First-principles data

Calculations on Pt_5 cluster on the clean TiN(100) surface (lowest-energy structure found, unreacted with the surface) with PBEsol (remark: the same calculation in r2SCAN+rVV10 missed its lab check; a larger cell may hold a lower, longer shape; the program warned about an electronic state) yield a binding energy per atom against free atoms (positive if bound) of 5.24 eV.
Calculations on Pt_5 on Si(111) terminated with 1 ML CH₃, counted as one CH₃ per top Si atom (lowest-energy structure found, unreacted with the surface) with rev-vdW-DF2 (remark: the same calculation in r2SCAN+rVV10 missed its lab check; a larger cell may hold a lower, longer shape; rests on an intact structure that is metastable against reacting with the surface; the program warned about an electronic state) yield a binding energy per atom against free atoms (positive if bound) of 3.37 eV.
With rev-vdW-DF2, we obtain for a 6-atom Nb cluster on monolayer MoS2 (lowest form found, unreacted with the surface) (remark: the same calculation in r2SCAN+rVV10 missed its lab check; the program warned about an electronic state) a binding energy per atom against free atoms (positive if bound) of 5.29 eV.
With r²SCAN+rVV10, we obtain for an adsorbed manganese cluster of 3 atoms on clean monoclinic HfO₂(1̄11) (lowest-energy structure found, unreacted with the surface) (remark: this method missed its lab check) a binding energy per atom against free atoms (positive if bound) of 1.94 eV.
With HSE06+D3(BJ)//r²SCAN+rVV10, we obtain for Rh6 adsorbed on CH₃-terminated α-cristobalite SiO₂(101) (4.9 Si-CH₃/nm²) (lowest-energy structure found, unreacted with the surface) (remark: the same calculation in r2SCAN+rVV10 missed its lab check; rests on an intact structure that is metastable against reacting with the surface) a binding energy per atom against free atoms (positive if bound) of 2.55 eV and an energy to split into adsorbed clusters of 4 and 2 atoms of 3.26 eV.
Calculations on a 2-atom Mo cluster on bare Si0.5Ge0.5(100), with buckled dimers (p(2×2)) (lowest-energy structure found, unreacted with the surface) with HSE06+D3(BJ)//r²SCAN+rVV10 (remark: the same calculation in r2SCAN+rVV10 missed its lab check; an atom lies within the surface; rests on an intact structure that is metastable against reacting with the surface; the program warned about an electronic state) yield a binding energy per atom against free atoms (positive if bound) of 4.21 eV.
Calculations on Mn_3 on clean Ge(100)-p(2×2) with buckled dimers (best structure found, including reacted configurations) with PBEsol (remark: the same calculation in r2SCAN+rVV10 missed its lab check; may include a change of the surface itself; an atom lies within the surface; it reacts with the surface, and a lower structure may well be missing) yield a binding energy per atom against free atoms (positive if bound) of 3.53 eV.
Calculations on a 5-atom Pt cluster on monolayer h-BN (lowest form found, unreacted with the surface) with rev-vdW-DF2 (remark: the same calculation in r2SCAN+rVV10 missed its lab check; the program warned about an electronic state) yield a binding energy per atom against free atoms (positive if bound) of 3.55 eV.